Simulation summary

Crystal	Space group	Case	Method	Remark	⁵⁷Fe principal HFCC (least of the three by magnitude) [MHz]	Principal component of the ⁵⁷Fe hyperfine tensor (second largest in magnitude) [MHz]	Principal ⁵⁷Fe hyperfine coupling constant of largest magnitude [MHz]	Core polarisation contribution to the ⁵⁷Fe Fermi contact coupling [MHz]
wurtzite GaN	P63mc	Fe on Ga's site next to Mg on Ga's site, charge 0, spin 2, about Cs symmetry, nucleus: Fe with 4 N at 1.85 to 1.93 Å, part of the defect and with the most spin	HSE	transition-metal guests' couplings missed their lab check; the orbital term is left out, and may be large	-12.0	-13.7	-17.4	-30.8